First-principles data

[PBEsol (partly with r²SCAN force constants) + T-matrix and Boltzmann transport] 3C-SiC (F-43m), Ni on C's site, charge +2, Ni relaxed off the site, like an interstitial beside a vacancy, no free-carrier scattering (remark: the same calculation in r2SCAN missed its lab check on dopants that give free carriers; the defect's scattering is probably a little low; may not be converged in the phonon mesh; from a small supercell, whose images affect the defect strongly): threshold defect concentration (lowering the lattice thermal conductivity at 300 K by 10%) = 1.8e+18 cm⁻³, threshold defect concentration (lowering the lattice thermal conductivity at 300 K by 50%) = 3.1e+19 cm⁻³